{"formula": "interstitial H in amorphous InGaZnO4 (cooling rate of 270 × 10¹² K/s)", "case": "averaged over sites", "xc": "DD-PBE0", "remark": "a learned potential made the glass; not checked against measurements", "transition level below conduction band (+1/-1, counting only the hydride at -1) [eV]": -0.38}
{"formula": "interstitial O in amorphous Ga-Zn oxide (Ga:Zn = 5:1)", "case": "at a site where it rests at charge 0 as a peroxide ion, with O bonded to Ga at 1.84 Å, and O bonded to Ga at 1.87 Å, Ga at 1.93 Å", "xc": "HISS", "remark": "a learned potential made the glass; not checked against measurements, and a related check on crystals missed; a single hole may be bound too weakly; one site in one model; a lower form of another sort isn't counted", "transition level below conduction band (0/-1) [eV]": 1.79, "transition level below conduction band (-1/-2) [eV]": 2.46, "transition level above valence band (0/-1) [eV]": 2.55, "transition level above valence band (-1/-2) [eV]": 1.88}
{"formula": "nitrogen incorporated in place of oxygen in an amorphous In-Zn-O network (In-to-Zn ratio of 1 to 1)", "case": "site: O, original bonds: O–Zn 1.86 Å, O–Zn 1.88 Å, O–In 2.07 Å", "xc": "HSE06 hybrid DFT", "remark": "a learned potential made the glass; not checked against measurements, and a related check on crystals missed; a single hole may be bound too weakly; one site in one model", "transition level below conduction band (+1/0) [eV]": 0.81, "transition level below conduction band (0/-1) [eV]": 0.15, "transition level above valence band (+1/0) [eV]": 1.07, "transition level above valence band (0/-1) [eV]": 1.74}
{"formula": "amorphous indium zinc oxide (In:Zn = 2:1 in atomic ratio) with interstitial oxygen", "case": "site forming a peroxide in charge state 0, one O bonded to Zn (2.08 Å) and two In (2.18 and 2.44 Å), the other to two In (2.26 and 2.27 Å)", "xc": "DD-PBE0", "remark": "a learned potential made the glass; not checked against measurements, and a related check on crystals missed; a single hole may be bound too weakly; one site in one model; includes a lasting rearrangement of the glass", "transition level below conduction band (0/-1) [eV]": 0.60, "transition level below conduction band (-1/-2) [eV]": 1.57, "transition level above valence band (0/-1) [eV]": 1.99, "transition level above valence band (-1/-2) [eV]": 1.02}
{"formula": "amorphous indium zinc oxide (In:Zn = 1:2 in atomic ratio) with interstitial oxygen", "case": "site that forms a peroxide in charge state 0, with O–In bond lengths of 2.23 and 2.32 Å for one O and 2.19, 2.29 and 2.41 Å for the other", "xc": "HSE06 hybrid DFT", "remark": "a learned potential made the glass; not checked against measurements, and a related check on crystals missed; a single hole may be bound too weakly; one site in one model", "transition level below conduction band (0/-1) [eV]": 0.34, "transition level below conduction band (-1/-2) [eV]": 1.09, "transition level above valence band (0/-1) [eV]": 1.90, "transition level above valence band (-1/-2) [eV]": 1.15}
{"formula": "nitrogen substituting for oxygen in amorphous indium gallium zinc oxide (In:Ga:Zn = 3:1:2)", "case": "fourfold-coordinated O site, originally 1.85 Å from Ga, 2.02 and 2.05 Å from two Zn, 2.11 Å from In", "xc": "HSE06 (relaxed in HSE06)", "remark": "a learned potential made the glass; not checked against measurements, and a related check on crystals missed; one site in one model; includes a lasting rearrangement of the glass", "transition level below conduction band (+1/0) [eV]": 0.16, "transition level above valence band (+1/-1) [eV]": 1.75, "transition level above valence band (+1/0) [eV]": 2.06}
{"formula": "nitrogen incorporated in place of oxygen in an amorphous In-Ga-O network (In-to-Ga ratio of 1 to 5)", "case": "site: O, original bonds: O–Ga 1.83 Å, O–Ga 1.85 Å, O–In 2.13 Å", "xc": "HSE06 (relaxed in HSE06)", "remark": "a learned potential made the glass; not checked against measurements, and a related check on crystals missed; the RPA puts such levels lower in energy; one site in one model", "transition level below conduction band (+1/-1) [eV]": 1.44}
{"formula": "interstitial H in amorphous In-Ga oxide (In:Ga = 2:1)", "case": "180-atom sample no. 2", "xc": "r2SCAN meta-GGA", "remark": "a learned potential made the glass; not checked against measurements; the RPA puts such levels lower in energy; the trap may ionise in a larger cell", "transition level below conduction band (+1/-1, between each charge's most stable site) [eV]": -1.09}
{"formula": "N on O's site in amorphous In-Ga oxide (In:Ga = 1:1)", "case": "at an O site originally bonded to Ga at 1.81 Å, In at 2.05 Å, In at 2.21 Å", "xc": "HSE06 (relaxed in HSE06)", "remark": "a learned potential made the glass; not checked against measurements, and a related check on crystals missed; the RPA puts such levels lower in energy; one site in one model", "transition level below conduction band (+1/-1) [eV]": 0.84}
{"formula": "a vacancy of B beside a vacancy of N in free-standing monolayer h-BN", "xc": "r²SCAN+rVV10", "remark": "the carrier is lower when delocalised; the conduction band edge is a weakly bound state; such values missed their lab check", "transition level below conduction band (+1/0) [eV]": 5.99}
{"formula": "STHs (O-O peroxide defect, q = +2) in a-In-Ga-O (In/Ga = 3/1)", "case": "averaged over VBM sites", "xc": "r2SCAN meta-GGA", "remark": "a learned potential made the glass; not checked against measurements, and a related check on crystals missed", "transition level below conduction band (+2/0) [eV]": 1.07, "transition level above valence band (+2/0) [eV]": 0.23}
{"formula": "STHs (O-O peroxide defect, q = +2) in a-In-Zn-O (In/Zn = 1/5)", "case": "within a few Å of an O site at the valence band maximum, originally coordinated to three Zn (1.97, 1.98, 2.09 Å) and one In (2.10 Å)", "xc": "r2SCAN meta-GGA", "remark": "a learned potential made the glass; not checked against measurements, and a related check on crystals missed; one site in one model; the holes would rather be in the valence band", "transition level below conduction band (+2/0) [eV]": 1.23, "transition level above valence band (+2/0) [eV]": -0.24}